When a vacancy of Si in ZrSiO4 [I41/amd] (net spin 2 μB at charge 0 and 1 μB at charge -1) is calculated with DD-r2SCAN (remark: the same atoms are lower as another defect), the total mass-weighted distortion ΔQ (0/-1) is 2.63 amu^½ Å and the maximum atomic displacement between charge states 0 and -1 is 0.34 Å. We ran DD-r2SCAN on Zr_Si-O_i in α-quartz silicon(IV) oxide [#154] (net spin 1 μB at charge +1 and 0 μB at charge 0) (remark: it has rearranged away from the named sites) and found that its total mass-weighted distortion ΔQ (+1/0) is 12.91 amu^½ Å and its maximum atomic displacement between charge states +1 and 0 is 1.17 Å. When Mg_Si-V_Si in 4H-carborundum [#186] (on the hexagonal site of Si and the quasi-cubic site of Si, net spin 2 μB at charge -2 and 3 μB at charge -3) is calculated with DFT-HSE06 (remark: the same atoms are lower as another defect; the spin is unsure; may be a broken-symmetry spin state; the pair isn't bound at some charges), the total mass-weighted distortion ΔQ (-2/-3) is 0.67 amu^½ Å and the maximum atomic displacement between charge states -2 and -3 is 0.06 Å. We ran DFT-HSE06 on hydrogen at an interstitial site near the interface of nitrided SiO2 with the polar basal faces of 4H-SiC (0.3 Å into the amorphous SiO2 from interface 2, the C face, (000-1), of 4H-SiC against nitrided SiO2, bonded to 1 N at charge +1, bonded to 1 C at charge -1) (remark: one site in one model; a metastable level; includes a wider rearrangement of the stack; its rebonding leaves an atom further out short of a bond; this method missed its lab check; includes rebonding) and found that its mass-weighted distortion ΔQ (+1/0) is 11.9 amu^½ Å.